Calculated properties

We ran DFT-PBEsol on the band of the antisymmetric Si-O stretch of O bonded to two Si (mixed with the O-C stretch of CH3 bonded to O; one mode per cell) at the reacting site after the step O-H* + SiPh(OMe)3 → O-SiPh(OMe)2* + MeOH on amorphous SiO2 surface model (OH coverage = 4.1 nm⁻²) (1.5 nm² cell) (remark: such values missed their lab check in r2SCAN+rVV10; one small patch, and a learned potential made the glass; the product may have lower forms) and found that its harmonic wavenumber is 1004 cm-1.